Relaxed structures from a DFT study of HCHO adsorbed on Rh(100)

They can include metastable forms and reference structures, such as a clean host or a free molecule. Learned potentials proposed many of the starting structures, and made any amorphous part.

A slab (CH2ORh80), relaxed in rev-vdW-DF2 with the first 48 atoms held:
84
Lattice="10.7803 0 0 0 10.7803 0 0 0 22.5" pbc="T T F"
Rh 0 0 6
Rh 2.695 0 6
Rh 5.39 0 6
Rh 8.085 0 6
Rh 0 2.695 6
Rh 2.695 2.695 6
Rh 5.39 2.695 6
Rh 8.085 2.695 6
Rh 0 5.39 6
Rh 2.695 5.39 6
Rh 5.39 5.39 6
Rh 8.085 5.39 6
Rh 0 8.085 6
Rh 2.695 8.085 6
Rh 5.39 8.085 6
Rh 8.085 8.085 6
Rh 1.347 1.347 7.906
Rh 4.043 1.347 7.906
Rh 6.738 1.347 7.906
Rh 9.433 1.347 7.906
Rh 1.347 4.043 7.906
Rh 4.043 4.043 7.906
Rh 6.738 4.043 7.906
Rh 9.433 4.043 7.906
Rh 1.347 6.738 7.906
Rh 4.043 6.738 7.906
Rh 6.738 6.738 7.906
Rh 9.433 6.738 7.906
Rh 1.347 9.433 7.906
Rh 4.043 9.433 7.906
Rh 6.738 9.433 7.906
Rh 9.433 9.433 7.906
Rh 0 0 9.811
Rh 2.695 0 9.811
Rh 5.39 0 9.811
Rh 8.085 0 9.811
Rh 0 2.695 9.811
Rh 2.695 2.695 9.811
Rh 5.39 2.695 9.811
Rh 8.085 2.695 9.811
Rh 0 5.39 9.811
Rh 2.695 5.39 9.811
Rh 5.39 5.39 9.811
Rh 8.085 5.39 9.811
Rh 0 8.085 9.811
Rh 2.695 8.085 9.811
Rh 5.39 8.085 9.811
Rh 8.085 8.085 9.811
Rh 1.352 1.344 11.722
Rh 4.043 1.348 11.735
Rh 9.442 1.347 11.734
Rh 6.75 1.362 11.74
Rh 1.347 4.041 11.727
Rh 4.039 4.039 11.735
Rh 6.734 4.045 11.731
Rh 9.429 4.046 11.735
Rh 1.331 6.72 11.748
Rh 4.04 6.737 11.73
Rh 6.751 6.72 11.748
Rh 9.431 6.747 11.732
Rh 1.349 9.428 11.726
Rh 4.042 9.433 11.726
Rh 6.734 9.432 11.724
Rh 9.433 9.437 11.727
Rh 8.082 8.099 13.548
Rh 8.083 10.761 13.547
Rh 0.007 0.001 13.551
Rh 8.041 2.643 13.63
Rh 2.675 2.688 13.552
Rh 5.376 2.692 13.552
Rh 10.752 2.705 13.626
Rh 0.05 5.409 13.622
Rh 2.703 5.389 13.553
Rh 5.38 5.391 13.553
Rh 8.044 5.415 13.617
Rh 0.003 8.103 13.551
Rh 2.695 8.087 13.554
Rh 5.388 8.087 13.554
Rh 2.691 10.779 13.552
Rh 5.389 10.777 13.553
O 9.441 4.852 15.104
C 9.526 3.472 15.153
H 8.467 3.009 15.408
H 10.151 3.127 16.003

A slab (CH2ORh80), relaxed in rev-vdW-DF2 with the first 48 atoms held:
84
Lattice="10.7803 0 0 0 10.7803 0 0 0 22.5" pbc="T T F"
Rh 0 0 6
Rh 2.695 0 6
Rh 5.39 0 6
Rh 8.085 0 6
Rh 0 2.695 6
Rh 2.695 2.695 6
Rh 5.39 2.695 6
Rh 8.085 2.695 6
Rh 0 5.39 6
Rh 2.695 5.39 6
Rh 5.39 5.39 6
Rh 8.085 5.39 6
Rh 0 8.085 6
Rh 2.695 8.085 6
Rh 5.39 8.085 6
Rh 8.085 8.085 6
Rh 1.347 1.347 7.906
Rh 4.043 1.347 7.906
Rh 6.738 1.347 7.906
Rh 9.433 1.347 7.906
Rh 1.347 4.043 7.906
Rh 4.043 4.043 7.906
Rh 6.738 4.043 7.906
Rh 9.433 4.043 7.906
Rh 1.347 6.738 7.906
Rh 4.043 6.738 7.906
Rh 6.738 6.738 7.906
Rh 9.433 6.738 7.906
Rh 1.347 9.433 7.906
Rh 4.043 9.433 7.906
Rh 6.738 9.433 7.906
Rh 9.433 9.433 7.906
Rh 0 0 9.811
Rh 2.695 0 9.811
Rh 5.39 0 9.811
Rh 8.085 0 9.811
Rh 0 2.695 9.811
Rh 2.695 2.695 9.811
Rh 5.39 2.695 9.811
Rh 8.085 2.695 9.811
Rh 0 5.39 9.811
Rh 2.695 5.39 9.811
Rh 5.39 5.39 9.811
Rh 8.085 5.39 9.811
Rh 0 8.085 9.811
Rh 2.695 8.085 9.811
Rh 5.39 8.085 9.811
Rh 8.085 8.085 9.811
Rh 1.352 1.347 11.742
Rh 4.045 1.348 11.725
Rh 6.735 1.348 11.725
Rh 9.428 1.347 11.742
Rh 1.348 4.044 11.735
Rh 4.042 4.045 11.729
Rh 6.738 4.045 11.729
Rh 9.432 4.044 11.735
Rh 1.347 6.739 11.732
Rh 4.045 6.737 11.729
Rh 6.736 6.737 11.729
Rh 9.433 6.739 11.732
Rh 4.037 9.429 11.726
Rh 6.743 9.429 11.725
Rh 1.333 9.444 11.756
Rh 9.447 9.444 11.756
Rh 2.711 2.702 13.549
Rh 8.069 2.702 13.549
Rh 5.39 10.779 13.549
Rh 0 2.679 13.608
Rh 5.39 2.695 13.553
Rh 0 5.389 13.556
Rh 2.696 5.392 13.554
Rh 5.39 5.387 13.556
Rh 8.085 5.392 13.554
Rh 0 8.058 13.561
Rh 2.699 8.079 13.555
Rh 5.39 8.089 13.554
Rh 8.081 8.079 13.555
Rh 0 10.775 13.648
Rh 2.726 10.774 13.553
Rh 8.054 10.774 13.553
O 0.001 0.581 15.539
C 0.001 1.923 15.575
H 0.93 2.365 15.991
H 9.851 2.364 15.99

A slab (CH2ORh80), relaxed in rev-vdW-DF2 with the first 48 atoms held:
84
Lattice="10.7803 0 0 0 10.7803 0 0 0 22.5" pbc="T T F"
Rh 0 0 6
Rh 2.695 0 6
Rh 5.39 0 6
Rh 8.085 0 6
Rh 0 2.695 6
Rh 2.695 2.695 6
Rh 5.39 2.695 6
Rh 8.085 2.695 6
Rh 0 5.39 6
Rh 2.695 5.39 6
Rh 5.39 5.39 6
Rh 8.085 5.39 6
Rh 0 8.085 6
Rh 2.695 8.085 6
Rh 5.39 8.085 6
Rh 8.085 8.085 6
Rh 1.347 1.347 7.906
Rh 4.043 1.347 7.906
Rh 6.738 1.347 7.906
Rh 9.433 1.347 7.906
Rh 1.347 4.043 7.906
Rh 4.043 4.043 7.906
Rh 6.738 4.043 7.906
Rh 9.433 4.043 7.906
Rh 1.347 6.738 7.906
Rh 4.043 6.738 7.906
Rh 6.738 6.738 7.906
Rh 9.433 6.738 7.906
Rh 1.347 9.433 7.906
Rh 4.043 9.433 7.906
Rh 6.738 9.433 7.906
Rh 9.433 9.433 7.906
Rh 0 0 9.811
Rh 2.695 0 9.811
Rh 5.39 0 9.811
Rh 8.085 0 9.811
Rh 0 2.695 9.811
Rh 2.695 2.695 9.811
Rh 5.39 2.695 9.811
Rh 8.085 2.695 9.811
Rh 0 5.39 9.811
Rh 2.695 5.39 9.811
Rh 5.39 5.39 9.811
Rh 8.085 5.39 9.811
Rh 0 8.085 9.811
Rh 2.695 8.085 9.811
Rh 5.39 8.085 9.811
Rh 8.085 8.085 9.811
Rh 6.742 1.346 11.723
Rh 9.44 1.349 11.729
Rh 4.045 1.359 11.73
Rh 1.347 4.043 11.746
Rh 4.036 4.035 11.741
Rh 6.742 4.043 11.728
Rh 1.348 6.736 11.729
Rh 4.045 6.743 11.727
Rh 6.736 6.737 11.727
Rh 9.429 6.729 11.724
Rh 1.341 9.429 11.725
Rh 6.728 9.429 11.724
Rh 9.426 9.427 11.716
Rh 4.023 9.459 11.75
Rh 1.351 1.346 11.754
Rh 9.453 4.026 11.751
Rh 5.427 2.697 13.547
Rh 2.701 5.418 13.545
Rh 10.774 8.079 13.55
Rh 10.733 10.743 13.536
Rh 8.075 10.773 13.549
Rh 5.409 0.001 13.553
Rh 8.08 2.692 13.553
Rh 10.715 2.669 13.639
Rh 5.395 5.394 13.555
Rh 8.084 5.391 13.554
Rh 10.776 5.404 13.552
Rh 2.692 8.083 13.551
Rh 5.39 8.087 13.554
Rh 8.082 8.084 13.55
Rh 2.705 10.743 13.618
Rh 2.796 2.741 13.667
O 1.385 2.555 15.216
H 1.786 0.486 15.296
C 2.265 1.535 15.335
H 2.979 1.641 16.163

A slab (CH2ORh80), relaxed in rev-vdW-DF2 with the first 48 atoms held:
84
Lattice="10.7803 0 0 0 10.7803 0 0 0 22.5" pbc="T T F"
Rh 0 0 6
Rh 2.695 0 6
Rh 5.39 0 6
Rh 8.085 0 6
Rh 0 2.695 6
Rh 2.695 2.695 6
Rh 5.39 2.695 6
Rh 8.085 2.695 6
Rh 0 5.39 6
Rh 2.695 5.39 6
Rh 5.39 5.39 6
Rh 8.085 5.39 6
Rh 0 8.085 6
Rh 2.695 8.085 6
Rh 5.39 8.085 6
Rh 8.085 8.085 6
Rh 1.347 1.347 7.906
Rh 4.043 1.347 7.906
Rh 6.738 1.347 7.906
Rh 9.433 1.347 7.906
Rh 1.347 4.043 7.906
Rh 4.043 4.043 7.906
Rh 6.738 4.043 7.906
Rh 9.433 4.043 7.906
Rh 1.347 6.738 7.906
Rh 4.043 6.738 7.906
Rh 6.738 6.738 7.906
Rh 9.433 6.738 7.906
Rh 1.347 9.433 7.906
Rh 4.043 9.433 7.906
Rh 6.738 9.433 7.906
Rh 9.433 9.433 7.906
Rh 0 0 9.811
Rh 2.695 0 9.811
Rh 5.39 0 9.811
Rh 8.085 0 9.811
Rh 0 2.695 9.811
Rh 2.695 2.695 9.811
Rh 5.39 2.695 9.811
Rh 8.085 2.695 9.811
Rh 0 5.39 9.811
Rh 2.695 5.39 9.811
Rh 5.39 5.39 9.811
Rh 8.085 5.39 9.811
Rh 0 8.085 9.811
Rh 2.695 8.085 9.811
Rh 5.39 8.085 9.811
Rh 8.085 8.085 9.811
Rh 1.362 1.335 11.74
Rh 6.721 1.334 11.748
Rh 4.045 1.352 11.731
Rh 9.432 1.351 11.724
Rh 1.348 4.042 11.735
Rh 4.039 4.046 11.735
Rh 6.737 4.045 11.73
Rh 9.433 4.043 11.726
Rh 1.344 6.734 11.722
Rh 4.041 6.739 11.727
Rh 9.428 6.736 11.726
Rh 6.72 6.755 11.748
Rh 1.347 9.424 11.734
Rh 4.046 9.436 11.735
Rh 6.747 9.434 11.732
Rh 9.437 9.432 11.727
Rh 8.099 0.003 13.548
Rh 10.761 0.002 13.547
Rh 2.643 0.044 13.63
Rh 5.415 0.041 13.617
Rh 2.692 2.709 13.552
Rh 5.391 2.705 13.553
Rh 8.087 2.697 13.554
Rh 10.777 2.696 13.553
Rh 2.688 5.41 13.552
Rh 5.389 5.382 13.553
Rh 8.087 5.39 13.554
Rh 10.779 5.395 13.552
Rh 5.409 8.036 13.622
Rh 0.001 8.078 13.551
Rh 2.706 8.114 13.627
Rh 8.103 8.082 13.551
O 4.851 9.424 15.105
C 3.471 9.338 15.152
H 3.008 10.399 15.402
H 3.126 8.72 16.007
